Calculated properties

TiV4Si3 (space group I4/mcm) by GGA-PBE → average DOS within approximately ±0.4 eV of the Fermi level 0.851 states/eV per atom
Ni2GeSi (space group Pmc21), Co substituting for Si, 12.5% Co by r2SCAN meta-GGA → average DOS within approximately ±0.4 eV of the Fermi level 0.301 states/eV per atom, spin polarisation in the vicinity of the Fermi level -7.13 %, cell spin magnetic moment 2.152 μB, maximum site-projected spin moment 1.951 μB
tricobalt tetrasulfide (space group I4_1/amd, No. 141) by r2SCAN meta-GGA → average DOS within approximately ±0.4 eV of the Fermi level 0.599 states/eV per atom
V2CP MAX phase (space group P6_3/mmc, No. 194), chromium dopant on a vanadium site (Cr(V)), 6.25% Cr substitution by DFT-LDA → average DOS within approximately ±0.4 eV of the Fermi level 0.505 states/eV per atom, cell spin magnetic moment 0.000 μB, maximum site-projected spin moment 0.000 μB
KMnP (space group P4/nmm), Rb substituting for K, under -1.5% of biaxial strain in the (001) plane, 25% Rb by GGA-PBEsol (remark: not the ground state) → average DOS within approximately ±0.4 eV of the Fermi level 0.711 states/eV per atom, spin polarisation in the vicinity of the Fermi level -36.05 %, cell spin magnetic moment 6.316 μB, maximum site-projected spin moment 1.597 μB
ordered Ta0.5Nb0.5C (space group P4/mmm, No. 123) by BLYP → average DOS within approximately ±0.4 eV of the Fermi level 0.364 states/eV per atom
tungsten mononitride (space group P6_3mc, No. 186) by r2SCAN+rVV10 → average DOS within approximately ±0.4 eV of the Fermi level 0.630 states/eV per atom
TiMo2PtS8 (space group P3m1), neutral S-on-Mo antisite (site 1 of 2), 36-atom cell by PBE+D3(BJ) → average DOS within approximately ±0.4 eV of the Fermi level 0.408 states/eV per atom
TiW2HfSi4 (space group Pmm2, No. 25), germanium dopant on a silicon site (GeSi) (next to 2 Hf, 6 Si, 1 Ti and 3 W), 6.25% Ge substitution by DFT-LDA (remark: doubtful: the cells may differ in a second way, such as a distortion that only some of them made, so their differences needn't come from the stated change) → average DOS within approximately ±0.4 eV of the Fermi level 0.498 states/eV per atom
Ga2CO (space group P3m1, No. 156), neutral vacant oxygen site (VO), 36-atom supercell by MS2 → average DOS within approximately ±0.4 eV of the Fermi level 0.163 states/eV per atom
MgAlB4 (space group Immm, No. 71) by r2SCAN meta-GGA → average DOS within approximately ±0.4 eV of the Fermi level 0.128 states/eV per atom
Hf2Nb3WN6 (space group P3m1, No. 156), neutral vacant tungsten site (VW), 48-atom supercell by r2SCAN+D3(BJ) → average DOS within approximately ±0.4 eV of the Fermi level 0.300 states/eV per atom
PdPtGe (space group P1), Bi substituting for Ge (site 1 of 3), 1 in 9 by GGA-PBEsol → average DOS within approximately ±0.4 eV of the Fermi level 0.209 states/eV per atom
BaMg14Ga (space group Amm2, No. 38) by r2SCAN meta-GGA → average DOS within approximately ±0.4 eV of the Fermi level 0.437 states/eV per atom
SrGa2H2 (space group P-3m1) by GGA-PBE → average DOS within approximately ±0.4 eV of the Fermi level 0.060 states/eV per atom
rock salt scandium arsenide, neutral copper interstitial (Cu(i)), 32-atom supercell by GGA-PBEsol → average DOS within approximately ±0.4 eV of the Fermi level 0.182 states/eV per atom
Ti3Al3Si2C4 (space group P3m1, No. 156) by GGA-PBEsol → average DOS within approximately ±0.4 eV of the Fermi level 0.234 states/eV per atom
IrPtSi2 (space group P2_1/m, No. 11), silver dopant on an iridium site (AgIr), 1 of 8 replaced by GGA-PBE → average DOS within approximately ±0.4 eV of the Fermi level 0.187 states/eV per atom
Hf4C3N (space group R-3m, No. 166), boron dopant on a carbon site (BC) (site 2 of 2), 1 of 12 replaced by GGA-PBE → average DOS within approximately ±0.4 eV of the Fermi level 0.146 states/eV per atom
BiNb2Ge2Sb (space group P4mm) by GGA-PBE → average DOS within approximately ±0.4 eV of the Fermi level 0.297 states/eV per atom
Sn2Ge3Si3 (space group Pm), neutral Sn-on-Si antisite (next to 1 Ge and 3 Sn), 32-atom cell by r2SCAN meta-GGA → average DOS within approximately ±0.4 eV of the Fermi level 0.076 states/eV per atom
Cr3Ge (space group Pm-3n), V substituting for Cr, 16.7% V by GGA-PBE → average DOS within approximately ±0.4 eV of the Fermi level 0.707 states/eV per atom
Heusler MnFe2Al (space group Fm-3m, No. 225) by r2SCAN meta-GGA (remark: not the ground state) → average DOS within approximately ±0.4 eV of the Fermi level 0.977 states/eV per atom, spin polarisation in the vicinity of the Fermi level -45.16 %, maximum site-projected spin moment 2.704 μB
PtPdGeSi (space group Pm, No. 6) by r2SCAN meta-GGA → average DOS within approximately ±0.4 eV of the Fermi level 0.246 states/eV per atom
L12 Pt3Ga (space group Pm-3m, No. 221) by WC → average DOS within approximately ±0.4 eV of the Fermi level 0.596 states/eV per atom
MgCdZr2Ni4In2 (space group Amm2, No. 38) by DFT-LDA → average DOS within approximately ±0.4 eV of the Fermi level 0.598 states/eV per atom
RuNiAl2 (space group Fm-3m, No. 225) by LDA (VWN) → average DOS within approximately ±0.4 eV of the Fermi level 0.364 states/eV per atom
ZrTi2C3 (space group P-3m1, No. 164) by SCAN → average DOS within approximately ±0.4 eV of the Fermi level 0.140 states/eV per atom
1T-platinum ditelluride by rev-vdW-DF2 → average DOS within approximately ±0.4 eV of the Fermi level 0.365 states/eV per atom
titanium aluminide (space group C2/m, No. 12), vanadium dopant on a titanium site, 1 of 18 replaced by r2SCAN meta-GGA → average DOS within approximately ±0.4 eV of the Fermi level 0.625 states/eV per atom
TiPtSi2 (space group Pm, No. 6) by r2SCAN+rVV10 → average DOS within approximately ±0.4 eV of the Fermi level 0.507 states/eV per atom
Pt3Se4Te2 (space group P3m1, No. 156), sulfur dopant on a selenium site (SSe) (site 1 of 4), 1 of 16 replaced by optB88-vdW → average DOS within approximately ±0.4 eV of the Fermi level 0.285 states/eV per atom